First-principles data

SrCdAsI in R$\bar{3}$m, -1% (0001) biaxial strain; r2SCAN+rVV10; theoretical band gap: 1.17 eV
ordered MgTe$_{0.5}$Se$_{0.5}$ in P4/mmm, (3,3) superlattice; SOGGA11-X; theoretical band gap: 2.99 eV
InSb$_{2}$O$_{4}$Br in P4/mmm; r2SCAN+D4; theoretical band gap: 1.23 eV
La$_{2}$CuAuZn$_{4}$Ge$_{2}$ in Amm2; WC; theoretical band gap: 0.00 eV
TiIr2In in P4/mmm, on the lattice of ScIr2In; TPSS; theoretical band gap: 0.00 eV
Cu$_{2}$ZnSnSeTe$_{3}$ in Cm; vdW-DF2; theoretical band gap: 0.00 eV
NaTlSSe in I212121; TASK; theoretical band gap: 1.94 eV
ordered AlP$_{0.75}$Sb$_{0.25}$ in I$\bar{4}$2m; HSE06; theoretical band gap: 1.73 eV